First-principles data

## unsupported 6-cation-layer Hf0.5Zr0.5O2 (100) slab cleaved from the antipolar Pbca phase, hkl for a 10.0 × 5.2 × 5.1 Å cell, Hf/Zr planes alternating, 1 × (O → 2 F) per face per 27 Å²
HSE06 on r2SCAN+rVV10 geometries results
remark: not checked against measurements; the bare film is only metastable
energy change from the bare film (per O replaced by 2 F, taking up HF and giving off H2O, negative if favorable): -2.461 eV
change in ionisation energy from the bare film (from the bulk band edge, mean of both faces): 1.27 eV

## a free-standing (010) film of 6 cation layers cut from polar orthorhombic (Pca21) HfO2, polar axis c, with 2 H2O taken up on each face per 26 Å² cell
one-shot HSE06 on r2SCAN+rVV10 orbitals and geometries results
remark: the same calculation in r2SCAN+rVV10 missed its lab check; the bare film is only metastable
energy change from the bare film (per H2O taken up, negative if favorable): -1.643 eV

## free-standing ZrO2 slab (parent phase: polar orthorhombic Pca21, orientation: (011), cation layers: 8), polar axis along c, 4 H2O adsorbed on each surface and 1 H⁺ transferred from the positive to the negative surface per 38 Å² cell
r2SCAN+rVV10 results
remark: not checked against measurements; the bare film is only metastable
energy change from the bare film (per cell, taking up H2O, negative if favorable): -11.284 eV